Simulation summary

| compound | symmetry | theory | result |
|---|---|---|---|
| DyHo<sub>2</sub>N<sub>4</sub>Y | P2/m, monoclinic | DFT (r2SCAN) | m<sub>h</sub>* (∥ b) 0.48 m0; hole mass 10° off the ab-plane normal 0.50 m0; hole eff. mass (10° from a) 0.51 m0 |
| Y4Si7 | C2/m | DFT (r2SCAN) | average net Bader charge per Y atom 1.59 e; average net Bader charge per Si atom -0.91 e |
| HfPd<sub>9</sub>Zn<sub>2</sub> | P4/mmm, tetragonal | DFT (r2SCAN) | single-crystal elastic constant C11 211 GPa; single-crystal elastic constant C12 155 GPa; single-crystal elastic constant C13 157 GPa; single-crystal elastic constant C33 204 GPa; single-crystal elastic constant C44 82.1 GPa; single-crystal elastic constant C66 77.6 GPa |
| GaMn<sub>5</sub>V<sub>6</sub> | Immm, orthorhombic | DFT (r2SCAN) | V/N 13.6 Å^3/atom |